Computed values

| crystal | space group | theory | formation energy [eV/atom] |
|---|---|---|---|
| Lu2 S5 Zr1 | Pnma | r²SCAN+rVV10 | -2.1 |
| In2 O4 Th1 | P4/mmm | DFT (r2SCAN) | -2.6 |
| TiO(NO3)2 | P21/m | r²SCAN+rVV10 | -1.2 |
| niobium diphosphide | Cmc2_1 | DFT (r2SCAN) | -0.7 |
| Hg3 O7 S2 | P1 | r²SCAN+D4 | -1.0 |
| CaHfNi2BiSb | P-4m2 | DFT (r2SCAN) | -0.7 |
| In4 S3 | Pnnm | hybrid DFT (HSE06) | -0.5 |
| lithium indium disulfide | R-3m | DFT (r2SCAN) | -1.1 |